Computed values

compound, symmetry, theory, result, experiment
TiBaCs2Se5, "Pnma, orthorhombic", DFT-HSE06, "calculated smallest direct band-gap energy Eg,dir 2.21 eV; calculated band gap including spin-orbit coupling 2.16 eV", -
SiS2 (silicon(IV) sulfide), "P42/nmc, tetragonal", DFT-HSE06, "calculated smallest direct band-gap energy Eg,dir 3.09 eV", -
RbSbO3, "Pn-3, cubic", DFT-HSE06, "calculated smallest direct band-gap energy Eg,dir 3.62 eV", -
CuNbO5C, "P4mm, tetragonal", r2SCAN+rVV10, "calculated smallest direct band-gap energy Eg,dir 0.77 eV", -
CuY3O5, "P-1, triclinic", DFT-r2SCAN, "calculated smallest direct band-gap energy Eg,dir 2.03 eV", -
TiO2-II, Pbcn, DFT-r2SCAN, "calculated smallest direct band-gap energy Eg,dir 3.08 eV", "TiO2 (anatase, I41/amd): smallest direct gap 3.5 eV"
GaInCs2O4, "I-4, tetragonal", DFT-HSE06, "calculated smallest direct band-gap energy Eg,dir 4.04 eV; calculated band gap including spin-orbit coupling 4.00 eV", -
CsSbO3, "R-3, rhombohedral", DFT-HSE06, "calculated smallest direct band-gap energy Eg,dir 4.57 eV", -
TaHf2MnN5, "C2, monoclinic", DFT-r2SCAN, "calculated smallest direct band-gap energy Eg,dir 1.07 eV", -
SnAuF3, "I4/mmm, tetragonal", r2SCAN+rVV10, "calculated smallest direct band-gap energy Eg,dir 1.01 eV", -
SbSO4F3, "P212121, orthorhombic", DFT-HSE06, "calculated smallest direct band-gap energy Eg,dir 5.03 eV", -
TeS7, "P212121, orthorhombic", DFT-HSE06, "calculated smallest direct band-gap energy Eg,dir 2.73 eV", -
NbLaF7, "P-1, triclinic", r2SCAN+rVV10, "calculated smallest direct band-gap energy Eg,dir 2.76 eV", -
Hf2HgSrO6, "Cmcm, orthorhombic", DFT-HSE06, "calculated smallest direct band-gap energy Eg,dir 3.57 eV; calculated band gap including spin-orbit coupling 3.55 eV", -
Ni2TiSiO6, Pna21, r2SCAN+U, "calculated smallest direct band-gap energy Eg,dir 3.37 eV", -
Li2GeS3 (lithium metathiogermanate), "Cmc21, orthorhombic", DFT-HSE06, "calculated smallest direct band-gap energy Eg,dir 3.76 eV", -